We ran PBE on LuScSiGeO7 (space group P1, No. 1) (remark: doubtful: it includes the strain energy of another functional's geometry) and found that its energy of mixing from LuScSi2O7 and LuScGe2O7 in the C2 structure is 6.209 meV/atom.